Calculated properties

Compound  Symmetry  Case  Theory  Remark  Result
individual aluminum atom adsorbed on the (111) surface of platinum under an equibiaxial compressive strain of 1.5%  -  -  RPBE  the same calculation in r2SCAN+rVV10 missed its lab check on metal adatoms  atomic adsorption energy with respect to the isolated atom (negative means binding) -4.363 eV
gaseous Fe(CO)4(NMe3)⁺  -  doublet, cation of: tetracarbonyl(trimethylamine)iron  ωB97X-D3(BJ)  -  zero point energy (ZPE) 4.312 eV
aqueous H₂O₂ with HF oxidizing the Ge-Ge bond of the germanium model cluster Ge(OH)₃-GeH₃  -  microsolvated by 3 additional waters, 1 M etchant with its components preassociated, oxidation via a stepwise route  r²SCAN-D4/SMD//B3LYP-D4  this method missed its lab check; B3LYP-D4 and ωB97M-V disagree, so the saddle may be misplaced; ωB97M-V's barriers for Ge and SiGe are far above those from measured etch rates  Δ‡G at 25 °C (greatest increase from the reactants or any preceding local minimum) 88.0 kJ mol⁻¹; log10 of the Eyring rate constant per bond (s⁻¹) at 25 °C and 1 M preassociated etchant -2.6
beta-Ga₂O₃  C2/m  substitutional Ti on the Ga site neighboring substitutional Si on the Ga site, charge +1, at a 4-fold site of Ga and a 6-fold site of Ga, Cs symmetry, local vibrational mode: the 3rd highest of 4  r²SCAN  its lab check passed, but had no case like this  ²⁸Si→³⁰Si isotope shift of the harmonic frequency for the defect's Si atom -8.8 cm⁻¹
amorphous InZnO_x (In/Zn = 2/1)  -  In atom (bonded to 5 O; 3.91 Å from the defect) at interstitial H (charge -1; as H on metal; nearest metals Zn at 1.7 Å, In at 2.1 Å, In at 3.0 Å, Zn at 3.3 Å and In at 3.9 Å)  r²SCAN  not checked against measurements; a learned potential made the glass; usually not the lowest form at this charge; without the cell's charged background, about 0.2 eV higher per unit of positive charge; with the core hole its sign may differ  In 1s binding energy shift without final-state effects, relative to the In average in the defect-free film -0.12 eV; initial-state contribution to the In 1s binding energy shift, referenced to the same atom with no defect present 0.01 eV
the aqueous cleavage of the Si-O bond of Si(OH)F2-OSiH3 (a cluster model of SiO2) by HF  -  2 further explicit waters, etchant at 1 mol/L, associative path  DLPNO-CCSD(T)/CBS//B3LYP-D4 plus ωB97M-V/SMD solvation  this method missed its lab check; in ωB97M-V/SMD it lies below a neighboring minimum, so is no barrier from that side  relative Gibbs energy of TS2 (hydrogen transfer, 25 °C, separated reactants as zero) 33.3 kJ mol⁻¹
InP  -  vacancy-mediated Sc diffusion on the In sublattice, path: the lowest for long-range travel, charge -3  r²SCAN  -  migration barrier 1.60 eV
cubic diamond (C)  -  substitutional Co dopant, charge 0, spin 1/2, about C2v symmetry, nucleus: C with 4 C at 1.52 to 1.55 Å, 3.91 Å from the atom with the most spin, mean of 2 alike  HSE  -  A_iso(¹³C) 23.8 MHz; axial component b of the carbon-13 hyperfine tensor (A∥ = a + 2b) 2.84 MHz; spin density integrated over the atom's Voronoi cell 0.022 electrons; s-orbital spin population in the atom's PAW sphere 0.004 electrons; p-orbital spin population in the atom's PAW sphere 0.013 electrons
amorphous oxide with a metal composition of In:Ga:Zn = 2:1:3  -  O atom (bonded to 1 In, 1 Ga and 2 Zn at 1.85 to 2.30 Å), quenched sample no. 7, free of defects  LAK on r²SCAN geometries  such values missed their lab check; a learned potential made the glass  C_Q(¹⁷O) 1.75 MHz
sapphire (Al₂O₃)  -  substitutional Ta on the Al site, spin state with total moment 1 μB for defect charge -3 and 0 μB for defect charge -4, metastable form of the defect at charge -3  r²SCAN  one charge is never the lowest (negative U); an unsure charge correction  total mass-weighted distortion ΔQ (-3/-4) 2.09 amu^½ Å; maximum displacement of any atom between the q = -3 and q = -4 geometries 0.26 Å
H-terminated Si(110) (apart from the reaction site)  -  those unreacted Si-H bonds that were held in place (9 per cell) around the step Cl* + H* → HCl(g) (at two top atoms that face each other across a trough (Ge-Cl and Ge-H)), 1.3 nm² surface cell  finite-field PBEsol  not checked against measurements; the product may have lower forms; each bond is taken as a local mode  integrated molar absorption coefficient summed over their IR stretching bands (after the step, field normal to the surface) 66 km/mol
clean InAs(001)-β2(2×4)  -  reaction GaCl3(g) → GaCl2* + Cl* (dissociative adsorption; GaCl2 goes to the As atom and Cl to the In atom) at a threefold atom at the trench's edge and the dimer atom that it bears (bare In and bare As), 2.96 nm² supercell  r²SCAN+rVV10  -  transition-state interatomic distance of the Ga–As bond made in the reaction 2.45 Å; transition-state interatomic distance of the Cl–In bond made in the reaction 2.41 Å; TS bond length of the Ga–Cl bond that is cleaved 3.39 Å; lower bound on the imaginary mode frequency at the first-order saddle point 43 cm⁻¹
V2N  P-31m  Os on V's site  optB86b-vdW on r²SCAN geometries  not checked against measurements  solution energy of Os relative to bulk Os and bulk V 2.43 eV
Co  P6₃/mmc  cleavage through a sheet of Hf on Co sites in the (0001) plane, Hf areal density 4.78 nm⁻², i.e. 1 per 4 in-plane primitive cells, uncharged cell, interlayer spacing 1.98 Å at the cut  GGA-PBEsol  not checked against measurements  ideal work of separation to form two relaxed surfaces 4.40 J/m^2
initially bare anatase TiO2(001), after replacing 3.1 O per nm² by 2 Cl each  -  1.28 nm² cell  r²SCAN+rVV10  a rebuilt layer, which a real surface needn't reach; the starting surface has a lower form  vacuum-level shift ΔE_vac from the unmodified surface, with the slab-interior potential as reference 1.29 eV
the transition state of the gas-phase abstraction Cu(acac)2 + O → Cu(CH3C(O)CHC(CH2)O)(acac) + OH  -  doublet path; acac: acetylacetonate  ωB97X-D3(BJ)  -  length of the C-H bond being cleaved 1.28 Å; MBO(C–H) for the breaking bond 0.58; bond-forming O···H distance 1.26 Å; O–H Mayer bond order (forming bond) 0.40
gas-phase oxidative addition Ir(EtCp) + CH3CH2I → Ir(C2H5)(EtCp)I  -  -  ωB97X-D3(BJ)  -  q(Ir) (Hirshfeld, product) 0.14 e
bare ZrN(100)  -  ordered monolayer of the phosphonic acid C18H39O3P (R-PO(OH)2 → RPO3H* + ½ H2, R = octadecyl), 3.82 molecules per nm², 2 per cell  optB88-vdW on rev-vdW-DF2 geometries  not checked against measurements  per-molecule reaction energy ΔEr (from the uncoated surface and gaseous reactant, ΔEr < 0 favorable) -6.19 eV
splitting of surface-bound NbF₅ into adsorbed NbF₄ and one fluorine adatom on the silicon-terminated (101̄2) face of NbSi₂ precovered with 9.8 hydrogen atoms per square nanometer  -  supercell area of 1.53 nm²  RPBE//rev-vdW-DF2  the layer rearranges into a higher form than its reference, and a lower one may exist; it binds differently on the clean surface  change in transition-state energy from the clean surface, with both energies relative to the gas 0.53 eV
activated complex in the gas-phase protolytic reaction between TaBr₃F₂ and HF that yields TaBr₂F₃ and HBr  -  singlet-state reaction  ωB97X-D3(BJ)  -  bond-forming H···Br distance 1.63 Å; H–Br Mayer bond order (forming bond) 0.59
ZrSSe (S-Zr-Se from the bottom) on SnSe₂ bilayer as its top layer slides from the AbC AbC into the AbC BcA stacking  -  stacking written from the bottom layer up, anion sites capitalized, lattice mismatch fully accommodated by strain  DFT-LDA  not checked against measurements  lattice constant 3.713 Å; Δ(V_vac,top − V_vac,bottom) 36.0 mV; switchable 2D polarization (half the absolute change in out-of-plane dipole moment per unit area) 0.159 pC/m; Eb for sliding from AbC AbC stacking 28.18 meV per unit cell; area-normalised sliding barrier from the AbC AbC stacking 2.361 meV/Å²; sliding barrier relative to AbC BcA stacking 2.02 meV per unit cell
CH₃C(C)C(C)CH₃ on Ru/Si-terminated RuSi(110) (CsCl type) with 14.4 Si/nm² precoverage  -  supercell area of 0.97 nm²  optB88-vdW//rev-vdW-DF2  the same calculation in rev-vdW-DF2 missed its lab check on clean surfaces; the surface itself rearranges; the layer rearranges into a higher form than its reference, and a lower one may exist  formation energy relative to CH₄(g) and H₂(g) 5.59 eV; change in adsorption energy relative to the clean surface (positive = weaker binding) -0.61 eV
O vacancy near the interface of HfO₂/SiO₂ on the Si(001) substrate  -  1.7 Å into the amorphous SiO2 from interface 3, the second interface of SiO2 with HfO2, at a site bonded to 2 Si, Fermi level at the VBM of Si, against O2 molecules  HSE  one site in one model; not checked against measurements  formation energy for a defect charge of +1 6.70 eV; formation energy for a defect charge of 0 5.75 eV
ZnO  P63mc  wurtzite structure, under a constant hydrostatic pressure of 4 GPa, in tension along [0001], other stresses relaxed, stress and strain counted from the hydrostatic state  r²SCAN  -  minimum phonon frequency over q-points commensurate with a small supercell at a tensile strain of 18.8% (excluding acoustic modes at Γ, imaginary given as negative) 2.10 THz